{"formula": "F-substituted H/4H-SiC(000-1) (one H atop each outermost C, 12.2 H per nm² replaced)", "case": "0.98 nm² cell", "xc": "r2SCAN+rVV10", "remark": "a rebuilt layer, which a real surface needn't reach; from a provisional projection; on the hexagonally stacked one of this polytype's two terraces", "mean F-Si ICOHP (added F bonded to 1 Si) [eV]": -9.11, "mean F-Si bond order ICOBI (added F bonded to 1 Si)": 0.70}
{"formula": "initially unpassivated silicon (111), 2×2 adatom model with rest atoms, after adsorbing 11.7 fluorine atoms per nm²", "case": "1.53 nm² cell", "xc": "r2SCAN+rVV10", "remark": "a rebuilt layer, which a real surface needn't reach; from a provisional projection", "mean F-Si ICOHP (added F bonded to 1 Si) [eV]": -8.50, "mean F-Si bond order ICOBI (added F bonded to 1 Si)": 0.68}